{"compound": "Ge4Si4B9As8N9", "space_group": "#156", "system": "neutral V_N center", "method": "r2SCAN", "vacancy-induced Δμ_tot [Bohr magnetons]": 0.00}
{"compound": "ZrTeO5", "space_group": "P21/c", "system": "neutral O vacancy", "method": "r2SCAN", "vacancy-induced Δμ_tot [Bohr magnetons]": 0.00}
{"compound": "BaBeTe2", "space_group": "I-42d", "system": "neutral Be vacancy", "method": "r2SCAN", "vacancy-induced Δμ_tot [Bohr magnetons]": 0.00}
{"compound": "Hf3TaNi4GaSn3", "space_group": "P-42m", "system": "neutral Ni vacancy", "method": "r2SCAN", "vacancy-induced Δμ_tot [Bohr magnetons]": 0.00}
{"compound": "antifluorite dipotassium monoxide", "system": "neutral V_K center", "method": "r²SCAN+rVV10", "vacancy-induced Δμ_tot [Bohr magnetons]": 0.99}
{"compound": "double perovskite La2MgGeO6", "system": "neutral V_O center", "method": "r2SCAN", "vacancy-induced Δμ_tot [Bohr magnetons]": 0.00}
{"compound": "GaAl5O9", "space_group": "#158", "system": "neutral V_Ga center", "method": "r2SCAN", "vacancy-induced Δμ_tot [Bohr magnetons]": 3}
{"compound": "Ca3Mn2Si4O14", "space_group": "C2/c", "system": "neutral O vacancy", "method": "r²SCAN+U", "vacancy-induced Δμ_tot [Bohr magnetons]": 2}
{"compound": "La2OS2", "space_group": "#166", "system": "neutral V_S center", "method": "r²SCAN+rVV10", "vacancy-induced Δμ_tot [Bohr magnetons]": 0.00}
{"compound": "CuAl5O9", "space_group": "#147", "system": "neutral V_O center", "method": "HSE06", "vacancy-induced Δμ_tot [Bohr magnetons]": -2}
{"compound": "Pd5Tl3", "space_group": "#63", "system": "neutral V_Pd center", "method": "r2SCAN", "vacancy-induced Δμ_tot [Bohr magnetons]": 0.00}
{"compound": "CeZr2N4", "space_group": "C2/m", "system": "neutral N vacancy", "method": "r2SCAN", "vacancy-induced Δμ_tot [Bohr magnetons]": 0.00}
{"compound": "tetragonal pentatantalum trisilicide", "system": "neutral V_Si center", "method": "r2SCAN", "vacancy-induced Δμ_tot [Bohr magnetons]": 0.00}
{"compound": "Bi8As8O23", "space_group": "#1", "system": "neutral V_Bi center", "method": "r²SCAN+rVV10", "vacancy-induced Δμ_tot [Bohr magnetons]": 1}
{"compound": "Cu8Ni4Fe3AlS16", "space_group": "#81", "system": "neutral V_Cu center", "method": "r2SCAN", "vacancy-induced Δμ_tot [Bohr magnetons]": 0.02}
{"compound": "K2PaSbO6", "space_group": "#225", "system": "neutral V_O center", "method": "r2SCAN", "vacancy-induced Δμ_tot [Bohr magnetons]": 0.00}
{"compound": "SrPb2S3", "space_group": "C2/m", "system": "neutral S vacancy", "method": "r²SCAN+rVV10", "vacancy-induced Δμ_tot [Bohr magnetons]": 0.00}
{"compound": "AlAmN2", "space_group": "#43", "system": "neutral V_Al center", "method": "r2SCAN", "vacancy-induced Δμ_tot [Bohr magnetons]": -3}
{"compound": "BaPt5", "space_group": "#191", "system": "neutral V_Pt center", "method": "r2SCAN", "vacancy-induced Δμ_tot [Bohr magnetons]": 0.00}
{"compound": "NiGa2", "space_group": "#25", "system": "neutral V_Ni center", "method": "r2SCAN", "vacancy-induced Δμ_tot [Bohr magnetons]": 0.00}
{"compound": "InBO3", "space_group": "P-62c", "system": "neutral O vacancy", "method": "r2SCAN", "vacancy-induced Δμ_tot [Bohr magnetons]": 0.00}
{"compound": "Sr2Cd2As2S", "space_group": "R-3m", "system": "neutral S vacancy", "method": "r²SCAN+rVV10", "vacancy-induced Δμ_tot [Bohr magnetons]": 0.00}
{"compound": "Zn6Sc5N9", "space_group": "#166", "system": "neutral V_N center", "method": "r2SCAN", "vacancy-induced Δμ_tot [Bohr magnetons]": 0.67}
{"compound": "NiAs2O6", "space_group": "P-31m", "system": "neutral O vacancy", "method": "r2SCAN", "vacancy-induced Δμ_tot [Bohr magnetons]": 0.00}